Computed values

polar orthorhombic (Pca21) Hf0.5Zr0.5O2 with Sc on 6.25% of the cation sites and Cl on 3.12% of the anion sites (cell and ions relaxed to zero stress, single Hf15Zr15Sc2O62Cl2 SQS cell) was studied in r²SCAN, where its mean static permittivity (at fixed strain) equals 24.5, its static permittivity along the long axis a (at fixed strain) equals 21.3, its static permittivity along b (at fixed strain) equals 25.7 and its static permittivity along the polar axis c (at fixed strain) equals 26.5. Within optB88-vdW//rev-vdW-DF2, SiHI2 on Si-terminated tetragonal WSi2(112) in the presence of preadsorbed oxygen (12.9 × 10¹⁴ atoms/cm²) (periodic surface cell of 1.24 square nanometres) (remark: the same calculation in rev-vdW-DF2 missed its lab check on clean surfaces; the surface itself rearranges; an adsorbed state may be short-lived; may include a further rebuilding of the surface) is found to have a change in adsorption energy from the clean surface (positive if weaker) of 0.58 eV. A Ga atom (bonded to 4 O; 3.48 Å from the defect) at an O vacancy (charge +2; the missing O was bonded to 3 Ga; nearest metals Ga at 2.2 Å, Ga at 2.2 Å, Ga at 2.8 Å, Ga at 2.9 Å and Ga at 3.5 Å) in a-In-Ga-O (cation ratio In:Ga = 1:1) was studied in r²SCAN (remark: such values missed their lab check; a learned potential made the glass), where its quadrupole coupling C_Q of ⁷¹Ga equals -13.4 MHz and its field-gradient asymmetry η equals 0.47. Within r2SCAN on HSE06 geometries, C on N's site next to C on N's site in Si2N2O (Cmc21) (charge -1, spin 1/2, about C1 symmetry, nucleus: Si with 1 O at 1.64 Å, 1 N at 1.75 Å and 2 C at 1.75 to 1.80 Å, 1.8 Å from the atom with the most spin) is found to have a net spin on the atom (in its Voronoi cell) of -0.007 electrons. An Ir substitutional on Ge in zinc-blende GeSi (F-43m) was studied in HSE (remark: not converged with the cell's size; unreliable, as a larger cell changes the relaxation energy greatly), where its relaxation energy (hole capture at charge -1) equals 0.29 eV. the gas-phase reaction MoH2Cp2 + SiF(OSiH3)3 → MoH2CpF + Si(OSiH3)3(cyclo[CHCHCHCHCH]) (second reactant: a molecular model of a fluoride; surface modeled: silica) was studied in ωB97M-V//ωB97X-D3(BJ) (remark: not checked against measurements), where its reaction enthalpy at 298 K equals 250.0 kJ/mol, its Gibbs energy of reaction at 100 °C and 1 bar equals 240.5 kJ/mol, its Gibbs energy of reaction at 200 °C and 1 bar equals 237.7 kJ/mol, its Gibbs energy of reaction at 300 °C and 1 bar equals 234.7 kJ/mol and its Gibbs energy of reaction at 400 °C and 1 bar equals 231.7 kJ/mol. GaPtZr (P-62m) was studied in r²SCAN (remark: the lattice has imaginary phonons at 295 K in one or more functionals), where its lattice constant a equals 7.1277 Å and its lattice constant c equals 3.6007 Å. diamond (Fd-3m) with N on 3.12% of the C sites (5.5×10²¹ cm⁻³) (periodic array of neutral dopants, at the undoped r2SCAN lattice, site symmetry 3m) was studied in r²SCAN, where its mean linear lattice strain if the cell were freed equals 0.287 % and its linear lattice strain per dopant density equals 0.52 Å³. Mo(HBr)(NH2)Br* → Mo(NH2)Br* + HBr* on the Mo/N-terminated β-Mo2N(001) surface was studied in harmonic transition-state theory on optB88-vdW//rev-vdW-DF2 (remark: the same calculation in rev-vdW-DF2 missed its lab check on barriers), where its log10 of the forward rate constant in s⁻¹ (200 °C) equals 11.5, its log10 of the forward rate constant in s⁻¹ (300 °C) equals 11.7 and its log10 of the forward rate constant in s⁻¹ (400 °C) equals 11.9. Within TASK, an extra oxygen atom in an interstitial position near the SiO2/SiC(11-20) boundary (4H polytype) (1.7 Å into the 4H-SiC from interface 2, bonded to 3 Si at charge +2, bonded to 1 C + 1 Si at charge -2) (remark: one site in one model; a metastable level in HSE06; includes a wider rearrangement of the stack; the defect moves or rebonds away from this site; the same calculation in HSE06 missed its lab check) is found to have a transition level above valence band of 4H-SiC (+1/0) of 0.32 eV. Within transition-state theory on PBEsol with r2SCAN+rVV10's prefactor, a lone Zr ad-atom on Al(111) (remark: the same calculation in r2SCAN+rVV10 missed its lab check on barriers; only a scale, as the barrier is under 3 kT) is found to have a rate per path of hopping in the easiest direction (400 °C) of 1.4e+11 s⁻¹. A Gd substitutional on In in AlIn3As4 (P-43m) (ordered alloy, under the most favorable growth conditions for the defect, Δμ_Gd = -2.92 eV and Δμ_In = 0 eV relative to the elemental phases) was studied in r2SCAN+rVV10 with HSE06 band edges (remark: the defect may not keep this charge in a larger cell; the guest's 4f shell is frozen; not checked against measurements), where its formation energy with Fermi level at valence band top (charge +1) equals 2.32 eV. Within PBEsol ΔSCF on r2SCAN+rVV10 geometries, a Si atom (bonded to 4 C) of intact adsorbed SiMe4 on pristine (0001) facet of β-phase Si3N4 (adsorbate coverage of 0.67 per nm²) (remark: its lab check passed, but had no case like this; the surface is metastable, as it has a lower form; at best metastable, as a reacted form is lower) is found to have a core-level Si 2p3/2 binding energy (from the vacuum level of the adsorbate-free surface, calibrated to one measured line) of 106.63 eV and a core-level Si 2p3/2 binding-energy shift (relative to the substrate's own line) of -0.10 eV. the aqueous cleavage of the Si-O bond of Si(OH)2-O in the ring Si(OH)2O(SiH2O) (a cluster model of strained SiO2) by H2F3⁻ (3 further explicit waters, etchant at 1 mol/L, associative path) was studied in ωB97M-V/C-PCM//B3LYP-D4 (remark: this method missed its lab check), where its Gibbs energy of the reactant complex relative to the separated reactants (25 °C) equals 7.1 kJ/mol, its Gibbs energy of the first transition state relative to the separated reactants (Si-F forms, 25 °C) equals 29.7 kJ/mol, its Gibbs energy of the intermediate relative to the separated reactants (adduct, 25 °C) equals -20.0 kJ/mol and its Gibbs energy of the product complex relative to the separated reactants (25 °C) equals -108.7 kJ/mol. Within r2SCAN+rVV10, the short-circuited IrO2(100)/Pca2_1-Hf0.5Zr0.5O2(001)/IrO2(100) heterostructure with each electrode terminated by its O plane (8 cation planes thick, ordered alloy, rutile IrO2 strained to fit the film, abrupt single-domain model, polarization counted from cubic fluorite, with 1/2 O added and 1/2 H added for each outermost cation at its top interface, polarized toward the top interface) (remark: not checked against measurements) is found to have an out-of-plane zero-field polarization of the structure in the film's middle (counted from cubic fluorite) of 55.2 μC/cm², an out-of-plane strain in the film's middle (relative to the bulk at the same in-plane lattice) of -0.2 % and a mean out-of-plane polar cation-anion offset in the bulk of 0.29 Å. The reaction O-Ti(OiPr)3* + H2O → O-Ti(OH)(OiPr)2* + iPrOH (co-reactant's ligand exchange; following O-H* + Ti(OiPr)4 → O-Ti(OiPr)3* + iPrOH; the grafted Ti is bonded to two O and one OH of the surface) on amorphous Ta2O5 with 4.7 OH per nm² (1.27 nm² cell) was studied in r2SCAN+rVV10 (remark: one patch of a glass that a learned potential made), where its length of the new Ti-O bond in the product equals 1.86 Å and its length of the new H-O bond in the product equals 0.98 Å.